DFT results

DFT (PBE) run on TiMoH (Cm, No. 8) finished: minimum distance from Ti to its nearest neighbors = 1.895 Å, longest Ti bond length in the first coordination shell = 1.895 Å
DFT (PBEsol) run on VTi2ZrN4 (P2/m, No. 10) finished: minimum distance from Ti to its nearest neighbors = 2.082 Å, longest Ti bond length in the first coordination shell = 2.142 Å
DFT (PBEsol) run on TiPtSi2 (P2_1/m, No. 11) finished: minimum distance from Ti to its nearest neighbors = 2.522 Å, longest Ti bond length in the first coordination shell = 2.973 Å
PBE+D3(BJ) run on TiReS2Se2 (Pm, No. 6) finished: minimum distance from Ti to its nearest neighbors = 2.379 Å, longest Ti bond length in the first coordination shell = 2.562 Å
DFT (PBE) run on TiVGeSi3 (C2, No. 5) finished: minimum distance from Ti to its nearest neighbors = 2.538 Å, longest Ti bond length in the first coordination shell = 2.800 Å
DFT (PBEsol) run on SrTiO3 (Amm2, No. 38), +1.6% uniaxial strain along [100] (remark: doubtful: the cell may not be fully relaxed) finished: minimum distance from Ti to its nearest neighbors = 1.911 Å, longest Ti bond length in the first coordination shell = 1.978 Å
DFT (PBE) run on Ti3VO8 (Cm) finished: minimum distance from Ti to its nearest neighbors = 1.857 Å, longest Ti bond length in the first coordination shell = 2.121 Å
DFT (PBEsol) run on TiHfCN (Cm, No. 8) finished: minimum distance from Ti to its nearest neighbors = 2.121 Å, longest Ti bond length in the first coordination shell = 2.251 Å
DFT (PBEsol) run on Hf3TiN4 (P21/m) finished: minimum distance from Ti to its nearest neighbors = 2.132 Å, longest Ti bond length in the first coordination shell = 2.245 Å
r2SCAN+D3(BJ) run on TiOCl (Pmmn, No. 59), +3% biaxial strain in the (001) plane, other dimensions held (remark: doubtful) finished: minimum distance from Ti to its nearest neighbors = 2.027 Å
DFT (PBEsol) run on CaPbZrTiO6 (Pm, No. 6) finished: minimum distance from Ti to its nearest neighbors = 1.760 Å, longest Ti bond length in the first coordination shell = 2.001 Å
DFT (PBE) run on ordered Zr0.5Ti0.5O2 (C2/m, No. 12) finished: minimum distance from Ti to its nearest neighbors = 1.940 Å, longest Ti bond length in the first coordination shell = 2.004 Å
DFT (r2SCAN) run on Hf2ZrTiO8 (Cm) finished: minimum distance from Ti to its nearest neighbors = 1.934 Å, longest Ti bond length in the first coordination shell = 2.021 Å
DFT (PBE) run on TiNb2TaC4 (P2/m, No. 10) finished: minimum distance from Ti to its nearest neighbors = 2.203 Å, longest Ti bond length in the first coordination shell = 2.206 Å
DFT (r2SCAN) run on ordered Hf0.5Ti0.5TaSi4 (Pm, No. 6) finished: minimum distance from Ti to its nearest neighbors = 2.574 Å, longest Ti bond length in the first coordination shell = 2.842 Å
DFT (r2SCAN) run on Hf2TiIrSi4 (Pm) finished: minimum distance from Ti to its nearest neighbors = 2.598 Å, longest Ti bond length in the first coordination shell = 2.811 Å